First-principles data

Compound; Space group; Case; Functional; Remark; Result; experimental value
Ga₅ZnO₈; I4̄m2; neutral Zn antisite on the Ga site (4-fold site), 28-atom cell, from the pure elements; SevenNet-l3i5 (machine-learned potential); -; formation energy -1.3 eV; -
ZrSc₄Mg; P4/mmm; -; GGA-PBEsol; -; "elastic constant C33 80.25 GPa; elastic constant C44 51.49 GPa; Poisson's ratio (Hill average) 0.274; longitudinal speed of sound in a polycrystal 5.347 km/s; transverse speed of sound in a polycrystal 2.986 km/s; elastic Debye temperature 347.9 K"; -
BaTiO3; C2/c; (110) surface, 15.1 Å film; r2SCAN+D3(BJ)-ATM; -; surface energy 0.6 J/m²; -
Rb2VCl3F; Immm; -; r2SCAN+D3(BJ)-ATM; not the ground state; formation energy -2.3 eV per atom; -
SnAg₂Te₃; Cc; Se substitutional on Te (site 3 of 3), 1 in 18; Hartree-Fock; doubtful; "calculated widest gap near the Fermi level 6.276 eV; calculated gap between filled and empty levels 6.276 eV"; undoped SnAg2Te3 (phase not stated): band gap 0.08 eV (electrical)
AsNbO4; Pc; neutral As-on-Nb antisite, 24-atom cell, from the pure elements; HSE06; -; formation energy 6.7 eV; -
Ba₃Na₃AsSb₂; -; (10-10) film, about 7 Å thick (on the ordered crystal's own axes); HSE12; -; electron affinity 2.3 eV; -
MnK₂I₅Cl; I4mm; -; LDA; -; largest spin moment on one atom 3.147 μB; -
Mo₂Y₂Ge₂C; -; (100) film, about 9 Å thick (on the ordered crystal's own axes), with Cr for the outermost Mo; HSE06; doubtful; work function 3.4 eV; -
(101̄0) Sc₃As₂S surface; P3̄m1; 9.8 Å film; PET-MAD-S 1.6 (machine-learned potential); -; surface energy 1.9 J/m²; -
(101̄0) AlSr₆Sb₂ surface; P6̄2m; 22.4 Å film; r²SCAN; doubtful: it includes the strain energy of another functional's geometry; surface energy 0.4 J/m²; -
ZnPt₂RhO₆; Cmmm; Au substitutional on Pt, 1 in 6; HSE06; doubtful: the cell isn't fully relaxed; "density of states within about 0.4 eV of the Fermi level 0.044 states/eV per atom; spin polarisation near the Fermi level -2.22 %; net spin moment of the cell 0.400 μB; largest spin moment on one atom 0.103 μB"; -
TiS; P-6m2; Sc substituting for Ti, 1 in 18; HISS; -; density of states within about 0.4 eV of the Fermi level 0.170 states/eV per atom; -
beta-nickel pyrophosphate; -; neutral O vacancy (site 3 of 3), 33-atom cell; HSE06; not the ground state; "mean outward shift of the defect site's first shell of neighbours 0.043 Å; largest shift of a host atom 0.815 Å"; -
(110) SnSeTe surface; C2/m; 3.8 Å film; GGA-PBEsol; -; surface energy 0.1 J/m²; -
(001) NiTi₂P surface; P2₁/m; 12.9 Å film; GGA-PBEsol; -; surface energy 2.5 J/m²; -
Bi2InSbSTe5; Pm; -; mBEEF; doubtful: it includes the strain energy of another functional's geometry; formation energy -0.2 eV per atom; -
TaRhP; Pnma; (001) surface, 14.3 Å film; vdW-DF2; -; work function 4.7 eV; -
ordered Cd₀.₃₇₅Zn₀.₆₂₅S₀.₆₂₅Se₀.₃₇₅; Pm; -; PBE0-1/3; -; "calculated widest gap near the Fermi level 3.370 eV; calculated gap between filled and empty levels 3.370 eV"; -
ordered W₀.₂Mo₀.₈S₀.₈Se₁.₂; -; sheet; HISS; doubtful; electron affinity 4.1 eV; -
PbSnS2; P21/c; sheet, 3 layers; BEEF-vdW; -; electron affinity 3.3 eV; -
BaMoO₄ (barium molybdate); P2₁/m; (100) face, 13.8 Å film; HSE06; -; ionization energy 7.2 eV; -
(100) AlZrSc surface; I4mm; 11.0 Å film; HISS; doubtful: it includes the strain energy of another functional's geometry; surface energy 1.9 J/m²; -
FePd2Au; P4/mmm; (110) surface, 5.9 Å film; BLYP; -; magnetic moment 0.9 μB per atom; -